Relaxed structures from a DFT study of acetylacetone (enol) adsorbed on Ge(111), with one Cl on each top Ge atom

They can include metastable forms and reference structures, such as a clean host or a free molecule. Learned potentials proposed many of the starting structures, and made any amorphous part.

A slab (C5Cl9Ge54H17O2), relaxed in r2SCAN+rVV10 with the first 27 atoms held:
87
Lattice="11.9997 0 0 -5.9999 10.3921 0 0 0 32" pbc="T T F"
H 0 0 5
H 4 0 5
H 8 0 5
H -2 3.464 5
H 2 3.464 5
H 6 3.464 5
H -4 6.928 5
H 0 6.928 5
H 4 6.928 5
Ge 0 0 6.541
Ge 4 0 6.541
Ge 8 0 6.541
Ge -2 3.464 6.541
Ge 2 3.464 6.541
Ge 6 3.464 6.541
Ge -4 6.928 6.541
Ge 0 6.928 6.541
Ge 4 6.928 6.541
Ge 0 2.309 7.357
Ge 4 2.309 7.357
Ge 8 2.309 7.357
Ge -2 5.773 7.357
Ge 2 5.773 7.357
Ge 6 5.773 7.357
Ge -4 9.237 7.357
Ge 0 9.237 7.357
Ge 4 9.237 7.357
Ge 0.001 2.307 9.794
Ge 4.001 2.308 9.793
Ge 8.002 2.307 9.793
Ge -1.999 5.77 9.793
Ge 1.999 5.773 9.793
Ge 6.002 5.772 9.793
Ge -3.998 9.235 9.793
Ge 0.001 9.234 9.792
Ge 4.002 9.235 9.794
Ge 2.003 1.151 10.614
Ge 6.003 1.15 10.609
Ge 10.003 1.151 10.617
Ge 0.003 4.615 10.616
Ge 4.001 4.618 10.608
Ge 8.003 4.615 10.615
Ge -1.997 8.077 10.612
Ge 2.003 8.081 10.616
Ge 6.004 8.081 10.616
Ge 6.005 1.15 13.055
Ge 10.004 1.149 13.068
Ge 2.009 1.15 13.063
Ge 0.005 4.618 13.066
Ge 4.003 4.62 13.054
Ge 8.004 4.618 13.064
Ge -1.995 8.081 13.058
Ge 2.003 8.083 13.066
Ge 6.006 8.08 13.065
Ge -1.994 3.46 13.839
Ge 2.009 3.46 13.835
Ge 6.002 3.459 13.824
Ge -3.991 6.926 13.843
Ge 0.005 6.927 13.844
Ge 4.005 6.926 13.839
Ge -5.991 10.39 13.842
Ge -1.99 10.386 13.84
Ge 2.003 10.391 13.848
Cl 5.958 3.433 15.98
Cl 2.022 3.454 15.994
Cl 10.003 3.456 15.999
Cl -3.989 6.918 15.997
Cl 0.006 6.923 15.998
Cl 4.009 6.92 15.995
Cl -1.986 10.342 15.989
Cl -5.989 10.386 16
Cl 1.968 10.387 16.001
H 7.989 2.327 18.101
H 1.968 1.269 18.157
O 6.506 0.339 18.987
C 6.217 1.619 19.019
C 7.394 2.524 18.996
H 7.098 3.571 19.008
H -0.417 10.261 19.016
C 3.856 1.089 19.096
C 2.424 1.534 19.114
C 4.909 2.048 19.074
H 4.69 3.106 19.095
O -1.902 10.248 19.078
H 2.319 2.607 19.27
H 1.885 0.988 19.889
H 8.031 2.314 19.858

A slab (C5Cl9Ge54H17O2), relaxed in r2SCAN+rVV10 with the first 27 atoms held:
87
Lattice="11.9997 0 0 -5.9999 10.3921 0 0 0 32" pbc="T T F"
H 0 0 5
H 4 0 5
H 8 0 5
H -2 3.464 5
H 2 3.464 5
H 6 3.464 5
H -4 6.928 5
H 0 6.928 5
H 4 6.928 5
Ge 0 0 6.541
Ge 4 0 6.541
Ge 8 0 6.541
Ge -2 3.464 6.541
Ge 2 3.464 6.541
Ge 6 3.464 6.541
Ge -4 6.928 6.541
Ge 0 6.928 6.541
Ge 4 6.928 6.541
Ge 0 2.309 7.357
Ge 4 2.309 7.357
Ge 8 2.309 7.357
Ge -2 5.773 7.357
Ge 2 5.773 7.357
Ge 6 5.773 7.357
Ge -4 9.237 7.357
Ge 0 9.237 7.357
Ge 4 9.237 7.357
Ge 0.004 2.309 9.793
Ge 4.001 2.309 9.793
Ge 8.003 2.308 9.793
Ge -1.997 5.772 9.794
Ge 2.004 5.773 9.793
Ge 6.002 5.771 9.793
Ge -3.996 9.235 9.794
Ge 0.004 9.236 9.793
Ge 4.005 9.236 9.792
Ge 2.004 1.152 10.616
Ge 6.003 1.153 10.611
Ge 10.006 1.153 10.612
Ge 0.006 4.617 10.614
Ge 4.004 4.617 10.618
Ge 8.004 4.617 10.614
Ge -1.994 8.08 10.616
Ge 2.006 8.081 10.611
Ge 6.006 8.079 10.612
Ge 10.007 1.149 13.06
Ge 2.003 1.151 13.066
Ge 6.008 1.152 13.057
Ge 0.007 4.617 13.063
Ge 4.005 4.618 13.068
Ge 8.004 4.617 13.063
Ge -1.993 8.078 13.066
Ge 2.008 8.079 13.058
Ge 6.004 8.078 13.058
Ge -1.993 3.459 13.833
Ge 2.007 3.459 13.842
Ge 6.007 3.458 13.84
Ge -3.994 6.926 13.841
Ge 0.012 6.925 13.841
Ge 4.007 6.927 13.847
Ge -5.995 10.383 13.842
Ge -1.991 10.389 13.834
Ge 2.007 10.387 13.833
Cl 4.012 0.002 15.994
Cl 8.005 0.012 15.991
Cl -1.988 3.472 15.993
Cl 2.004 3.455 15.998
Cl 6.014 3.455 15.996
Cl -3.985 6.926 15.996
Cl 0.06 6.926 15.995
Cl 4.019 6.955 15.996
Cl 5.985 10.348 15.995
H 10.431 1.504 18.16
H -0.52 8.911 18.185
O 1.904 7.983 18.726
H 2.918 8.149 18.66
O 4.148 9.027 18.72
C 1.401 9.158 19.029
C 3.625 10.129 19.006
C 10.489 0.958 19.108
C -0.079 9.19 19.146
C 2.213 10.255 19.197
H 11.525 0.671 19.274
H 7.778 0.822 19.439
H -0.437 10.176 19.431
H 10.145 1.631 19.894
H -0.409 8.451 19.877

A slab (C5Cl9Ge54H17O2), relaxed in r2SCAN+rVV10 with the first 27 atoms held:
87
Lattice="11.9997 0 0 -5.9999 10.3921 0 0 0 32" pbc="T T F"
H 0 0 5
H 4 0 5
H 8 0 5
H -2 3.464 5
H 2 3.464 5
H 6 3.464 5
H -4 6.928 5
H 0 6.928 5
H 4 6.928 5
Ge 0 0 6.541
Ge 4 0 6.541
Ge 8 0 6.541
Ge -2 3.464 6.541
Ge 2 3.464 6.541
Ge 6 3.464 6.541
Ge -4 6.928 6.541
Ge 0 6.928 6.541
Ge 4 6.928 6.541
Ge 0 2.309 7.357
Ge 4 2.309 7.357
Ge 8 2.309 7.357
Ge -2 5.773 7.357
Ge 2 5.773 7.357
Ge 6 5.773 7.357
Ge -4 9.237 7.357
Ge 0 9.237 7.357
Ge 4 9.237 7.357
Ge 0.003 2.308 9.794
Ge 4.002 2.307 9.794
Ge 8.003 2.308 9.793
Ge -1.996 5.772 9.793
Ge 2.003 5.773 9.794
Ge 6.002 5.771 9.793
Ge -3.997 9.235 9.793
Ge 0.006 9.238 9.794
Ge 4.003 9.236 9.793
Ge 2.004 1.151 10.616
Ge 6.005 1.154 10.617
Ge 10.004 1.152 10.613
Ge 0.005 4.617 10.615
Ge 4.004 4.615 10.614
Ge 8.005 4.616 10.614
Ge -1.993 8.082 10.61
Ge 2.006 8.08 10.619
Ge 6.004 8.079 10.611
Ge 2.004 1.153 13.066
Ge 6.007 1.155 13.067
Ge 10.006 1.151 13.062
Ge 0.008 4.617 13.064
Ge 4.006 4.62 13.061
Ge 8.003 4.618 13.063
Ge -1.994 8.079 13.057
Ge 2.009 8.079 13.069
Ge 6.004 8.08 13.056
Ge -1.994 3.461 13.834
Ge 2.01 3.461 13.842
Ge 6.004 3.465 13.845
Ge -3.994 6.928 13.834
Ge 0.007 6.926 13.84
Ge 4.012 6.925 13.85
Ge -5.994 10.386 13.839
Ge -1.992 10.387 13.835
Ge 2.007 10.389 13.843
Cl -1.98 3.453 15.994
Cl 2.015 3.451 15.998
Cl 6.001 3.497 15.999
Cl -3.971 6.95 15.992
Cl 0.009 6.921 15.997
Cl 4.049 6.895 15.998
Cl 5.985 10.347 15.993
Cl -1.983 10.383 15.995
Cl 2.014 10.389 15.999
H 8.095 4.31 18.123
H -4.024 10.113 18.219
O 5.784 5.983 18.734
H 5.628 7.483 18.681
O 5.984 8.448 18.75
C 7.003 5.892 19.009
C -4.743 8.305 19.045
C 7.639 4.537 19.092
C 7.811 7.056 19.201
C -3.986 9.576 19.171
H 6.884 3.78 19.296
H -3.139 6.96 19.436
H -2.948 9.399 19.441
H 8.428 4.504 19.843
H -4.458 10.216 19.918

A slab (C5Cl9Ge54H17O2), relaxed in r2SCAN+rVV10 with the first 27 atoms held:
87
Lattice="11.9997 0 0 -5.9999 10.3921 0 0 0 32" pbc="T T F"
H 0 0 5
H 4 0 5
H 8 0 5
H -2 3.464 5
H 2 3.464 5
H 6 3.464 5
H -4 6.928 5
H 0 6.928 5
H 4 6.928 5
Ge 0 0 6.541
Ge 4 0 6.541
Ge 8 0 6.541
Ge -2 3.464 6.541
Ge 2 3.464 6.541
Ge 6 3.464 6.541
Ge -4 6.928 6.541
Ge 0 6.928 6.541
Ge 4 6.928 6.541
Ge 0 2.309 7.357
Ge 4 2.309 7.357
Ge 8 2.309 7.357
Ge -2 5.773 7.357
Ge 2 5.773 7.357
Ge 6 5.773 7.357
Ge -4 9.237 7.357
Ge 0 9.237 7.357
Ge 4 9.237 7.357
Ge 0.002 2.307 9.793
Ge 4.003 2.308 9.793
Ge 8.003 2.307 9.794
Ge -1.998 5.77 9.793
Ge 2.002 5.773 9.794
Ge 6.003 5.773 9.793
Ge -3.998 9.234 9.792
Ge 0.002 9.235 9.793
Ge 4.002 9.236 9.794
Ge 2.004 1.151 10.608
Ge 6.004 1.152 10.613
Ge 10.005 1.151 10.617
Ge 0.004 4.616 10.614
Ge 4.005 4.617 10.61
Ge 8.002 4.616 10.614
Ge -1.996 8.078 10.612
Ge 2.003 8.081 10.616
Ge 6.004 8.081 10.616
Ge 2.001 1.149 13.053
Ge 10.006 1.149 13.068
Ge 6.001 1.151 13.062
Ge 0.004 4.617 13.063
Ge 4.003 4.619 13.057
Ge 8.002 4.619 13.063
Ge -1.997 8.08 13.059
Ge 2.003 8.081 13.066
Ge 6.004 8.084 13.066
Ge -1.997 3.461 13.834
Ge 2.007 3.457 13.827
Ge 6.002 3.461 13.834
Ge -3.995 6.927 13.844
Ge 0.003 6.926 13.842
Ge 4.006 6.926 13.84
Ge -1.999 10.388 13.834
Ge 2.003 10.391 13.842
Ge -5.991 10.39 13.853
Cl 2.043 3.426 15.983
Cl -2 3.465 15.993
Cl 5.993 3.452 15.994
Cl -3.989 6.924 15.997
Cl 0.009 6.919 15.997
Cl 4.012 6.92 15.996
Cl -5.942 10.386 16.003
Cl -2.001 10.354 15.985
Cl 2.012 10.391 16
H -0.226 2.287 18.073
H 5.89 1.271 18.263
O 1.34 0.351 18.946
C 0.389 2.523 18.944
H 0.685 3.57 18.908
C 1.56 1.587 18.982
H -3.273 10.217 19.027
C 3.951 1.226 19.104
C 2.889 2.1 19.063
H 3.068 3.165 19.082
O -2.243 10.319 19.087
C 5.376 1.642 19.154
H 5.477 2.723 19.203
H -0.227 2.35 19.829
H 5.864 1.186 20.018
